First-principles data

formula	space group	case	theory	remark	result	experimental value
In3AlP2Sb2	Pmm2	-	PET-MAD-S 1.6 (machine-learned potential)	-	lowest zone-centre optic mode frequency (negative when imaginary) 37.10 cm^-1	-
rhombohedral SmKSe2	R-3m	at a pressure of 0.5 GPa	CHGNet 0.3.0 (machine-learned potential)	-	volume per atom 30 Å^3/atom	-
tetragonal TlBa2SbO6	I4/m	at a pressure of 4 GPa	HSE12s+SOC	-	calculated lowest direct bandgap 2.073 eV	-
rhombohedral ordered MgSn0.5Si0.5O3	R3	-	HSE06+BSE	-	refractive index n at 589 nm with electron-hole interaction 1.902	-
tetragonal AgScMg2	P4mm	-	r²SCAN+SOC	-	DOS within ~0.2 eV of EF 0.502 states/eV per atom; average electron speed at the Fermi level 5.314 10⁵ m/s	-
orthorhombic GaZnScGe	Pmmm	-	DFT-r2SCAN	-	calculated bandgap energy 0.0 eV	-
trigonal ordered Cd0.625Hg0.125Zn0.25Se	P3m1	-	DFT-PBEsol	without LO-TO splitting	highest-frequency Γ mode without LO–TO splitting 224 cm^-1	-
trigonal HfTlRbF6	P312	cell parameters taken from CsTlHfF6	DFT-HSE06	-	calculated bandgap energy 6.3 eV	-
BaC2	C2/m	-	r²SCAN+D3(BJ)-ATM	-	static dielectric constant 10	-
monoclinic TaInSe4	P2/c	-	DFT-HSE06	-	volume per atom 25 Å^3/atom	-
orthorhombic AlB2PAs2	Imm2	uniaxially strained by +3.6% along [010], zero transverse strain	DFT (LDA)	-	calculated lowest direct bandgap 0.979 eV	-
Sr2HgO2Cl2	C2/m	+1% biaxial strain in the (001) plane, other dimensions held	B3PW91	-	calculated lowest direct bandgap 5.607 eV	-
MoSiGe	P3212	-	PET-OMat-S (machine-learned potential)	-	E_form -0.2 eV per atom	-
trigonal Zn2CdSrSi2	P-3m1	-	PET-OMat-S (machine-learned potential)	-	lowest zone-centre optic mode frequency (negative when imaginary) 65.23 cm^-1	-
triclinic ordered W0.5Mo0.5Se0.25S1.75	P1	-	HSE06+D3(BJ)	-	harmonic average of the effective mass of holes over crystal directions 0.590 mₑ; modulus of rigidity (Hill average) 56.59 GPa; VRH Young's modulus 135.8 GPa; max. Γ phonon freq. (computed cell) 478.6 cm^-1; ΔH_mix relative to WMoSe4 (Cm) and WMoS4 (Cm) 2.067 meV atom⁻¹; VRH Poisson's ratio 0.200	-
Ca3Ag	P-6m2	-	DFT (LDA)	doubtful	average electron speed at the Fermi level 3.250 10⁵ m/s	-
tetragonal ordered Mg0.5Zn0.5Au	P4/mmm	-	DFT-r2SCAN	-	mass density 12.19 g/cm³; mean distance to the closest neighbouring atom 2.783 angstrom; unit-cell parameter a 4.375 angstrom; c lattice constant 3.443 angstrom; mean bond length between the Au site and its 12 nearest neighbours 2.887 angstrom	-
trigonal Rb2TeO3	P321	(0001) plane strained biaxially by +1.5%, remaining dimensions unchanged	HISS	without LO-TO splitting	highest-frequency Γ mode without LO–TO splitting 821 cm^-1	-
Al2Ga3P4Sb	R3m	-	PBEsol0+SOC	-	calculated bandgap energy 0.9 eV	-
hexagonal CaHOBr	P6_3mc	-	DFT-r2SCAN	-	E_form -2.2 eV per atom	-
fluorite-type Sn2Pt	Fm-3m	-	DFT-r2SCAN	-	unit-cell parameter a 6.484 angstrom; mass density 10.54 g/cm³; mean distance to the closest neighbouring atom 2.808 angstrom; shortest Pt–X distance (X in the first shell) 2.808 angstrom; d_max from Pt to its first coordination shell 2.808 angstrom	a = 6.43 Å (fluorite type (C1), 298 K)
RhCuAl6	Fm-3m	-	SCAN	-	volume per atom 14 Å^3/atom	-
Gd3MoO6	R-3	-	DFT-PBEsol	doubtful	mass density 7.758 g/cm³; mean distance to the closest neighbouring atom 2.148 angstrom; unit-cell parameter a 9.637 angstrom; c lattice constant 10.60 angstrom; mean bond length between the Gd site and its 6 nearest neighbours 2.305 angstrom	-
CaZn2Sn	Fm-3m	-	DFT-HSE06	-	elastic tensor component C33 59.59 GPa; elastic tensor component C44 5.20 GPa; VRH Poisson's ratio 0.444	-
Pd5In	R32	-	PET-OMat-S (machine-learned potential)	-	volume per atom 16 Å^3/atom	-
tetragonal PtRu2Nb	P4/mmm	-	WC	-	E_form -0.4 eV per atom	-
Na2BaSrAs2	P-4m2	-	optB88-vdW	-	ΔH_mix relative to NaSrAs (F-43m) and NaBaAs (F-43m) 6.379 meV atom⁻¹	-
rhombohedral GaGdO3	R3c	-	DFT-r2SCAN	-	E_form -2.9 eV per atom	-
rhombohedral MoSiC2	R3m	-	PET-OMAD-S (machine-learned potential)	-	modulus of rigidity (Hill average) 84.69 GPa; VRH Young's modulus 224.6 GPa; elastic tensor component C11 333.1 GPa; elastic tensor component C12 132.3 GPa; elastic tensor component C13 148.7 GPa; elastic tensor component C33 431.1 GPa	-
tetragonal AgPtMg2	P4/mmm	-	DFT-r2SCAN	-	average electron speed at the Fermi level 9.209 10⁵ m/s; directionally averaged bare plasma frequency 7.124 eV; ωp (basal plane) 7.545 eV; ωp ∥ c 6.198 eV; orientationally averaged ρλ figure of merit 9.559 10⁻¹⁶ Ω m²; ρλ perpendicular to the c-axis 9.790 10⁻¹⁶ Ω m²	-
1T-PdTe2	-	uniaxial [11-20] strain of -1%	DFT-r2SCAN	-	lowest zone-centre optic mode frequency (negative when imaginary) 75.90 cm^-1	-
tetragonal Mo5La	P4/mmm	-	DFT (LDA)	-	DOS within ~0.2 eV of EF 1.026 states/eV per atom	-